DFT results

With rev-vdW-DF2, we obtain for GeF2 in P212121 (+0.5% biaxial strain in the (100) plane) an electron band mass of 1.18 m₀.
Calculations on MoO3 in Pna21 (+2.25% shear strain between [001] and [010]) with r²SCAN yield an electron band mass of 0.50 m₀.
With GFN1-xTB (tight binding), we obtain for HfZrTi2S8 in Cmm2 (remark: doubtful: the gap is so narrow that the bands may be inverted) an electron band mass of 3.06 m₀.
Calculations on RbOH in P21/m with PBEsol yield an electron band mass of 0.42 m₀.
With r²SCAN, we obtain for AlInO3 in R-3c an electron band mass of 0.29 m₀.
Experimentally, SiC (phase not stated) at ambient pressure has an electron mass of 0.6 m_e. Calculations on 10H-SiC in P3m1 (at 5 GPa) with GLLB-SC yield an electron band mass of 0.48 m₀.
Calculations on InAgCs2Cl6 double perovskite in Fm-3m (+3% biaxial strain in the (001) plane) with PBEsol yield an electron band mass of 0.32 m₀.
Calculations on MnCaO3 in I4/mcm with vdW-DF-cx (remark: doubtful) yield an electron band mass of 0.38 m₀.
With LDA, we obtain for Ge8SSe5Te2 in Pm an electron band mass of 0.21 m₀.
With r²SCAN, we obtain for a two-dimensional (2D) nanosheet of PbSe (+1% uniaxial strain in its plane, at right angles to a shortest lattice vector) an electron band mass of 0.14 m₀.
Calculations on InGa2P3 in P3m1 with r²SCAN yield an electron band mass of 0.11 m₀.
With PBEsol+U, we obtain for Sc3NO3 in R-3m an electron band mass of 0.62 m₀.
Calculations on CdZn4Se5 in R3m with WC yield an electron band mass of 0.09 m₀.
With PBEsol, we obtain for SnSi6C7 in R3m (at 4 GPa) an electron band mass of 0.42 m₀.
With PBEsol, we obtain for SnTiPb2O6 in Pmm2 an electron band mass of 0.59 m₀.
With LDA, we obtain for Sb4Se3Te3 in Pmn21 (-0.5% biaxial strain in the (010) plane) (remark: doubtful: the k-points may have missed a band edge, or a crossing of bands) an electron band mass of 0.16 m₀.
Calculations on Al3In5N8 in P3m1 with PBEsol yield an electron band mass of 0.09 m₀.
With PBE+D3(BJ), we obtain for W2Mo2S5Se3 in Cm (+4.5% shear strain between [001] and [010]) an electron band mass of 0.57 m₀.
With PBE, we obtain for ZnHg2Te3 in C2 an electron band mass of 0.23 m₀.
Calculations on CdMgGe2O6 in Pmn21 with PBE yield an electron band mass of 0.26 m₀.
Calculations on SnHf3O8 in P3m1 (-0.8% biaxial strain in the (0001) plane) with LDA yield an electron band mass of 1.07 m₀.
Calculations on InSc3N4 in R-3m with r²SCAN yield an electron band mass of 0.46 m₀.
Calculations on SnMg2SiO6 in R3 with r²SCAN yield an electron band mass of 0.40 m₀.
Calculations on Sr3BaF8 in Pm-3m with PBE yield an electron band mass of 0.52 m₀.